Computed values

Formula	Symmetry	System	Functional	Remark	Result
D513 Cu2Al3(11-20) with 7.8 O atoms per nm², deposited at random and annealed	-	arithmetic mean, n = 2 samples, simulation cell 142 Å² in area	LAK + Boltzmann transport	the same calculation in r2SCAN missed its lab check on pure metals; a wider cell would probably scatter more	surface diffuseness 1 − p (0 = fully specular) 0.711; one surface's contribution to (ρ − ρ0)d in a thick film, averaged over all current directions 20.23 μΩ cm nm; excess resistivity × film thickness per surface, thick-film limit, for current flow along [0001] 23.79 μΩ cm nm; excess resistivity × film thickness per surface, thick-film limit, for current flow along [11̄00] 16.65 μΩ cm nm
ruthenium monoaluminide	#221	one C atom captured by the Al monovacancy	r²SCAN	not checked against measurements; the lone vacancy reconstructs, with one Ru atom moved from its own site to a site of Al	log10 of the vacancy-to-host-atom ratio at which half of the carbon is trapped at 100 °C -14.9; log10 of the vacancy-to-host-atom ratio at which half of the carbon is trapped at 400 °C -8.2; log10 of the vacancy-to-host-atom ratio at which half of the carbon is trapped at 800 °C -5.1
initially bare Cu(110), after adsorbing 16.7 S per nm²	-	0.72 nm² cell	r2SCAN+rVV10	a rebuilt layer, which a real surface needn't reach	pre-modification mean Bader charge of surface Cu that becomes bonded to 1 added S 0.01 e; mean QTAIM (Bader) atomic charge of surface Cu in the modified surface, 1 added S attached 0.10 e; mean Cu–Cu back-bond length before modification, for back bonds that stay intact, surface Cu bonded to 1 of the added S 2.519 Å; final mean length of surviving Cu–Cu back bonds at surface Cu coordinated by 1 added S 2.526 Å
3C-SiC	F-43m	Co on C's site	G0W0 from r2SCAN + r2SCAN relaxation energies	less sure for a partly filled d or f shell; not converged with the cell's size; not checked against measurements	charge-state transition level (+2/+1) referenced to the VBM 0.64 eV
Ru(0001)-supported Mn5 cluster	-	adsorption only, no surface reaction	RPBE	the same calculation in r2SCAN+rVV10 missed its lab check	energy of the heaped or upright form less the flat-lying form 1.27 eV
amorphous In-Ga oxide (In:Ga = 1:2)	-	O vacancy (charge +1; the missing O was bonded to 4 Ga; nearest metals Ga at 1.9 Å, Ga at 2.3 Å, Ga at 2.3 Å, Ga at 2.4 Å and Ga at 3.2 Å)	r²SCAN	not checked against measurements; a learned potential made the glass; this form is never the stable one in HSE06	rms width of the whole ESR spectrum from In, Ga and H hyperfine coupling 81.4 mT; second-moment width √M2 of the full In, Ga and H ESR hyperfine envelope omitting the nucleus with the largest share of M2 5.6 mT; PR_spin (fraction of cell, ≈180 atoms) 0.036
O vacancy with added N near the amorphous Al₂O₃/amorphous InGaZnO₄ interface	-	a-Al₂O₃ side of interface 2, d = 2.0 Å	r²SCAN	one site in one model; a lower structure may be missing; its depth differs with its charge; not checked against measurements	energy released on binding a free N atom, with the defect in charge state +2 both before and after 1.12 eV; Eb(N) at EF = EV of a-InGaZnO₄ (vs. free N atom, Eb > 0 means bound) 1.12 eV; energy released on binding a free N atom, with the Fermi level at mid-gap of amorphous InGaZnO₄ 1.44 eV
electron-impact dissociative attachment of SnBr₂ gas forming SnBr and Br⁻	-	-	CCSD(T)//ωB97X-D3(BJ)	not checked against measurements	thermochemical threshold at 0 K 0.03 eV
ZnO (hexagonal, P63mc) with 2.78% S occupancy on the O site (1.2×10²¹ cm⁻³)	-	periodically doped with neutral impurities, r2SCAN cell parameters from before doping, excluding SOC	TASK on r2SCAN geometries	the same calculation in HSE06 missed its lab check	calculated energy gap change due to doping, between the band edges of host character 0.002 eV
gas-phase dissociative ionization e⁻ + SiMe4 → SiMe3 + CH3⁺ + 2 e⁻	-	-	ωB97M-V//ωB97X-D3(BJ)	not checked against measurements	thermochemical threshold at 0 K 13.76 eV
Cu at the Ir Σ3 (111)[11̄0] symmetric tilt GB (fcc)	-	Ir-site substitution, d = 2.2 Å from the GB plane, GB area per solute 0.77 nm²	r²SCAN	this method missed its lab check	ΔE_seg (bulk Ir substitutional reference, negative = exothermic segregation) -0.11 eV
clean NiSi(010) (Pnma setting, b the shortest axis)	-	O atom (bonded to C, and to Si of the surface) of intact adsorbed CO2, surface coverage 0.89 nm⁻²	PBEsol ΔSCF on r2SCAN+rVV10 geometries	its lab check passed, but had no case like this; the thin slab distorts; the surface is metastable, as it has a lower form	O 1s XPS peak position on a Fermi-referenced binding-energy scale calibrated with one measured line 531.48 eV
α-aluminium oxide	#167	N–vacancy pair moving on the O sublattice, path: the lowest for long-range travel, charge -1	DD-r2SCAN	a rival form or path lies close; not checked against measurements	lowest principal component of the activation elastic dipole tensor, transition state minus the orientation average of the ground state (positive if the crystal expands) 2.4 eV; ΔP2 (ΔP1 ≤ ΔP2 ≤ ΔP3), principal values of the saddle-point elastic dipole minus the orientation-averaged ground-state dipole, positive = expansive 9.7 eV; highest principal value of the activation elastic dipole tensor (saddle point minus orientation-averaged ground state, positive for expansion) 13.6 eV
HNEtMe adsorbed on bare Rh(111)	-	associative (non-dissociative) adsorption at 1.01 nm⁻²	vdW-DF2	the same calculation in r2SCAN+rVV10 missed its lab check	binding energy to the surface (negative if bound) -1.07 eV
Ge(100) slab with F surface coverage of 9.4 atoms per square nanometre, built from the bare p(2×2) surface with buckled dimers	-	1.28 nm^2 surface supercell	rev-vdW-DF2//r2SCAN+rVV10	a rebuilt layer, which a real surface needn't reach; r2SCAN+rVV10 missed its lab check on level shifts	vacuum level shift relative to the unmodified surface, referenced to the electrostatic potential deep in the slab 2.38 eV
gas-phase dissociative ionization e⁻ + Ta(NEt)I3 → TaI3⁺ + NEt + 2 e⁻	-	-	B2GP-PLYP-D3(BJ)//ωB97X-D3(BJ)	not checked against measurements	thermochemical threshold at 0 K 13.54 eV